DFT results

Task: estimate the r²SCAN result for VNbP in #62.
Answer: elastic constant (C11) 367 GPa, elastic constant (C12) 194 GPa, elastic constant (C13) 135 GPa, elastic constant (C22) 329 GPa, elastic constant (C23) 145 GPa and elastic constant (C33) 397 GPa

Q: What does r²SCAN give for Pd3Mg2O8 in #12?
A: The elastic constant (C44) is 73.8 GPa, the elastic constant (C55) is 51.8 GPa, the elastic constant (C66) is 29.4 GPa, the elastic constant (C15) is 25.3 GPa, the elastic constant (C25) is -10.8 GPa and the elastic constant (C35) is -9.1 GPa.